Task: estimate the DFT (PBEsol) result for Ag$_3$Cu$_3$Sn$_2$ [Pm] (+1.5% biaxial strain in the (001) plane).
Answer: unit-cell edge length a 4.912 Å, unit-cell parameter b 4.506 Å, unit-cell edge length c 5.839 Å, density 9.661 g cm⁻³, avg. NN distance r$_{NN}$ 2.691 Å and minimum first-shell distance around Sn 2.693 Å

Q: What does PET-OMat-S (machine-learned potential) give for Al$_4$C$_4$Zr [P$\bar{3}$m1] (+3% shear strain between [11-20] and [0001])?
A: The E$_{strain}$ is 4.025 meV/atom and the shearing stress is 3.582 GPa.

Task: estimate the DFT (PBE) result for B$_2$InN$_4$Y [Cm] (at 10 GPa).
Answer: lowest zone-center optical phonon frequency (negative if imaginary) 29.90 cm⁻¹

Task: estimate the DFT (PBE) result for pyrite-type MgTe$_2$ (+0.75% biaxial strain in the (111) plane).
Answer: calculated energy band gap 1.14 eV